| Formula | Space group | System | Functional | Result |
|---|---|---|---|---|
| Au2SbAsTe2 | P21/c | temperature: 600, bands: hse06, carriers: electrons, doping: 19 | AMSET without the carriers' screening of phonons (r²SCAN's bands fitted to HSE06's, with spin-orbit coupling) | mobility of electrons at 600 K by AMSET 452 cm²/(V s); mobility of electrons at 600 K by AMSET along the second-best axis 299 cm²/(V s); share of polar phonons in the pure crystal's scattering of electrons at 600 K 72 %; rate at which polar phonons scatter electrons in the pure crystal at 600 K 8.4 per ps; mobility with 10¹⁹ electrons per cm³ at 600 K by AMSET 333 cm²/(V s); conductivity with 10¹⁹ electrons per cm³ at 600 K by AMSET 535 S/cm |
| γ-In2Se3 | P6_1 | - | AMSET without the carriers' screening of phonons (r²SCAN's bands fitted to HSE06's, with spin-orbit coupling) | mobility of electrons at 600 K by AMSET 88 cm²/(V s); peak power factor with electrons at 600 K by AMSET 4.1 μW/(cm K²); Seebeck coefficient with 10¹⁹ electrons per cm³ at 600 K by AMSET -175 μV/K; peak figure of merit with electrons at 600 K for an assumed lattice 0.19; mobility of electrons at 600 K by AMSET along the second-best axis 93 cm²/(V s); rate at which polar phonons scatter electrons in the pure crystal at 600 K 113.0 per ps |
| AlSb | - | temperature: 600, bands: hse06, carriers: electrons, doping: 19 | AMSET without the carriers' screening of phonons (r²SCAN's bands fitted to HSE06's, with spin-orbit coupling) | mobility of electrons at 600 K by AMSET 130 cm²/(V s); mobility of electrons at 600 K by AMSET along the second-best axis 130 cm²/(V s); share of polar phonons in the pure crystal's scattering of electrons at 600 K 63 %; rate at which polar phonons scatter electrons in the pure crystal at 600 K 22.9 per ps; mobility with 10¹⁹ electrons per cm³ at 600 K by AMSET 81 cm²/(V s); conductivity with 10¹⁹ electrons per cm³ at 600 K by AMSET 130 S/cm |
| Mg2As2Te2Se3 | P-3m1 | temperature: 600, carriers: electrons, doping: 19 | AMSET, without screening, in r²SCAN with spin-orbit coupling | mobility of electrons at 600 K by AMSET 35 cm²/(V s); Seebeck coefficient with 10¹⁹ electrons per cm³ at 600 K by AMSET -345 μV/K; peak power factor with electrons at 600 K by AMSET 20.8 μW/(cm K²) |
| GeAsSe | Pnna | - | AMSET without the carriers' screening of phonons (r²SCAN's bands fitted to HSE06's, with spin-orbit coupling) | mobility of electrons at 600 K by AMSET 41 cm²/(V s); peak power factor with electrons at 600 K by AMSET 13.0 μW/(cm K²); Seebeck coefficient with 10¹⁹ electrons per cm³ at 600 K by AMSET -347 μV/K; peak figure of merit with electrons at 600 K for an assumed lattice 0.53; mobility of electrons at 600 K by AMSET along the second-best axis 37 cm²/(V s); rate at which polar phonons scatter electrons in the pure crystal at 600 K 80.1 per ps |
| ordered Cs0.5Na0.5SnSb | R-3m | - | AMSET without the carriers' screening of phonons (r²SCAN's bands fitted to HSE06's, with spin-orbit coupling) | mobility of electrons at 600 K by AMSET 70 cm²/(V s); peak power factor with electrons at 600 K by AMSET 38.6 μW/(cm K²); Seebeck coefficient with 10¹⁹ electrons per cm³ at 600 K by AMSET -385 μV/K; peak figure of merit with electrons at 600 K for an assumed lattice 1.22; mobility of electrons at 600 K by AMSET along the second-best axis 83 cm²/(V s); rate at which polar phonons scatter electrons in the pure crystal at 600 K 73.3 per ps |
| Ca3La7Ce3N13 | R3 | temperature: 600, bands: hse06, carriers: electrons, doping: 19 | AMSET without the carriers' screening of phonons (r²SCAN's bands fitted to HSE06's, with spin-orbit coupling) | mobility of electrons at 600 K by AMSET 17 cm²/(V s); mobility of electrons at 600 K by AMSET along the second-best axis 16 cm²/(V s); share of polar phonons in the pure crystal's scattering of electrons at 600 K 95 %; rate at which polar phonons scatter electrons in the pure crystal at 600 K 162.4 per ps; mobility with 10¹⁹ electrons per cm³ at 600 K by AMSET 17 cm²/(V s); conductivity with 10¹⁹ electrons per cm³ at 600 K by AMSET 27 S/cm |
| Cu2AgSnP7 | P21/m | temperature: 600, bands: hse06, carriers: electrons, doping: 19 | AMSET without the carriers' screening of phonons (r²SCAN's bands fitted to HSE06's, with spin-orbit coupling) | mobility of electrons at 600 K by AMSET 188 cm²/(V s); mobility of electrons at 600 K by AMSET along the second-best axis 165 cm²/(V s); share of polar phonons in the pure crystal's scattering of electrons at 600 K 78 %; rate at which polar phonons scatter electrons in the pure crystal at 600 K 13.3 per ps; mobility with 10¹⁹ electrons per cm³ at 600 K by AMSET 108 cm²/(V s); conductivity with 10¹⁹ electrons per cm³ at 600 K by AMSET 173 S/cm |
| LiSrBi | Pnma | temperature: 600, bands: hse06, carriers: electrons, doping: 19 | AMSET without the carriers' screening of phonons (r²SCAN's bands fitted to HSE06's, with spin-orbit coupling) | mobility of electrons at 600 K by AMSET 24 cm²/(V s); mobility of electrons at 600 K by AMSET along the second-best axis 14 cm²/(V s); share of polar phonons in the pure crystal's scattering of electrons at 600 K 96 %; rate at which polar phonons scatter electrons in the pure crystal at 600 K 154.6 per ps; mobility with 10¹⁹ electrons per cm³ at 600 K by AMSET 23 cm²/(V s); conductivity with 10¹⁹ electrons per cm³ at 600 K by AMSET 36 S/cm |
| α-SnSe | Pnma | temperature: 600, bands: hse06, carriers: electrons, doping: 19 | AMSET without the carriers' screening of phonons (r²SCAN's bands fitted to HSE06's, with spin-orbit coupling) | mobility of electrons at 600 K by AMSET 191 cm²/(V s); mobility of electrons at 600 K by AMSET along the second-best axis 187 cm²/(V s); share of polar phonons in the pure crystal's scattering of electrons at 600 K 98 %; rate at which polar phonons scatter electrons in the pure crystal at 600 K 54.0 per ps; mobility with 10¹⁹ electrons per cm³ at 600 K by AMSET 167 cm²/(V s); conductivity with 10¹⁹ electrons per cm³ at 600 K by AMSET 267 S/cm |
| AcCoC2 | P4_1 | temperature: 600, bands: hse06, carriers: electrons, doping: 19 | AMSET without the carriers' screening of phonons (r²SCAN's bands fitted to HSE06's, with spin-orbit coupling) | mobility of electrons at 600 K by AMSET 29 cm²/(V s); mobility of electrons at 600 K by AMSET along the second-best axis 31 cm²/(V s); share of polar phonons in the pure crystal's scattering of electrons at 600 K 99 %; rate at which polar phonons scatter electrons in the pure crystal at 600 K 56.1 per ps; mobility with 10¹⁹ electrons per cm³ at 600 K by AMSET 27 cm²/(V s); conductivity with 10¹⁹ electrons per cm³ at 600 K by AMSET 44 S/cm |
| Li5SrMgBi2Sb | R3m | temperature: 600, bands: hse06, carriers: electrons, doping: 19 | AMSET without the carriers' screening of phonons (r²SCAN's bands fitted to HSE06's, with spin-orbit coupling) | mobility of electrons at 600 K by AMSET 25 cm²/(V s); mobility of electrons at 600 K by AMSET along the second-best axis 36 cm²/(V s); share of polar phonons in the pure crystal's scattering of electrons at 600 K 91 %; rate at which polar phonons scatter electrons in the pure crystal at 600 K 139.9 per ps; mobility with 10¹⁹ electrons per cm³ at 600 K by AMSET 24 cm²/(V s); conductivity with 10¹⁹ electrons per cm³ at 600 K by AMSET 38 S/cm |